First-principles data

InGaZnO4 in P2/m, W on In's site next to interstitial O, Ga and Zn ordered in rows, charge +3, C1 symmetry by PBEsol at r²SCAN's lattice (remark: further local modes may be missing) => O–O bond length at the defect 1.420 Å
hydroxylated m-HfO2(-111) slab with 2.3 singly coordinated and 2.3 bridge-bonded OH groups per nm² of surface, O atom (bonded to O) of intact adsorbed O3, 0.76 nm⁻² coverage by r²SCAN+rVV10 => bonded O–O distance 1.26 Å, height relative to the topmost heavy atom of the surface before adsorption 0.4 Å
α-quartz SiO2 in P3221, interstitial O next to interstitial O, charge -2, C1 symmetry by r²SCAN (remark: further local modes may be missing) => O–O bond length at the defect 1.474 Å, net spin magnetic moment 0 Bohr magnetons